| Compound | Symmetry | Case | Functional | Remark | Result |
|---|---|---|---|---|---|
| monoclinic hafnium oxide | - | complex of strontium replacing hafnium and an oxygen vacancy (SrHf–VO), charge +1, spin 1/2, on the O site with 3 Hf at a mean 2.08 Å, about C1 symmetry, nucleus: Hf with 7 O at 2.05 to 2.19 Å, 2.06 Å from the atom with the most spin | PBEsol on HSE06 geometries | this charge is never the stable one | spin density integrated over the atom's Voronoi cell -0.015 electrons |
| amorphous multicomponent oxide with In, Ga and Zn cations in a mole ratio of 3:2:1 | - | Ga atom (bonded to 4 O; to 5 O without the defect; 2.31 Å from the defect) at an O vacancy holding one H (charge -1; as H on metal; the missing O was bonded to 2 In and 2 Ga; nearest metals Ga at 1.6 Å, Ga at 1.7 Å, In at 2.5 Å, In at 2.9 Å and In at 3.5 Å) | LAK on r2SCAN geometries | such values missed their lab check; a learned potential made the glass; metals trap two of the electrons, and in HSE06 such forms are almost never as stable as charge +1; includes a lasting rearrangement of the glass | ⁷¹Ga quadrupolar coupling constant C_Q 22.8 MHz |
| an adlayer of OH on Al-terminated NiAl(100) | - | 1.0 nm² cell | rev-vdW-DF2 | not checked against measurements | mean reaction energy per adsorbate for forming the adlayer from H2O(g) and H2(g), at 1.0 nm⁻² -1.89 eV; mean reaction energy per adsorbate for forming the adlayer from H2O(g) and H2(g), at 4.0 nm⁻² -1.92 eV; mean reaction energy per adsorbate for forming the adlayer from H2O(g) and H2(g), at 6.0 nm⁻² -1.90 eV; mean reaction energy per adsorbate for forming the adlayer from H2O(g) and H2(g), at 8.0 nm⁻² -1.82 eV; mean reaction energy per adsorbate for forming the adlayer from H2O(g) and H2(g), at 10.0 nm⁻² -1.79 eV; mean reaction energy per adsorbate for forming the adlayer from H2O(g) and H2(g), at 12.1 nm⁻² -1.78 eV |
| α-alumina | - | complex of fluorine replacing oxygen and hafnium replacing aluminum (FO–HfAl), charge +1, spin 1/2, about C1 symmetry, nucleus: O with 3 Al at 1.81 to 1.96 Å and 1 Hf at 2.12 Å, 2.12 Å from the atom with the most spin | HSE06 | - | site-projected net spin of p character (PAW sphere) 0.024 electrons |
| MgZn3Se4 | P-43m | interstitial H, an ordered alloy | r2SCAN | - | Bader charge of the H atom in charge state +1 -0.09 e; Bader charge of the H atom in charge state -1 -0.60 e |
| MFM capacitor at V = 0 (film: Pca21 Hf0.5Zr0.5O2 (001), both electrodes: Mo (110)) | - | 8 cation planes thick, ordered alloy, bcc Mo strained to fit the film, abrupt single-domain model, polarization counted from cubic fluorite, with 1/2 O removed and 1/2 N added for each outermost cation at its top interface, polarized toward the top interface | r2SCAN+rVV10 | not checked against measurements | out-of-plane electric field in the film (negative when opposite to the polarization) -0.9 MV/cm |
| structurally reorganized variant of NH2- and NH-bearing amorphous Si3N4 | - | one impact of a neutral 35 eV Ar atom, θ = 0° from the surface normal, impact parameter b = 1.12 Å (N, depth 4.2 Å) and 0.41 Å (Si, depth 5.2 Å), T_slab = 0 K, depth = 0 at the topmost host atom, negative above | r2SCAN molecular dynamics | one trajectory, not a mean; a learned potential made the glass | distance from the projectile to the nearest atom at 31.5 fs 1.85 Å; distance from the projectile to the nearest atom at 37.6 fs 1.81 Å; distance from the projectile to the nearest atom at 43.1 fs 1.63 Å; distance from the projectile to the nearest atom at 71.3 fs 2.37 Å; distance from the projectile to the nearest atom at 126.8 fs 1.93 Å; distance from the projectile to the nearest atom at 190.9 fs 2.18 Å |
| BN (boron nitride) | F-43m, #216 | complex of carbon replacing boron and carbon replacing nitrogen (CB–CN), charge +1, spin 1/2, about Cs symmetry, nucleus: N with 4 B at 1.54 to 1.59 Å, 2.59 Å from the atom with the most spin, mean of 2 alike | r2SCAN on HSE06 geometries | - | ¹⁴N quadrupole coupling constant e²qQ/h 0.41 MHz; spin density integrated over the atom's Voronoi cell 0.045 electrons |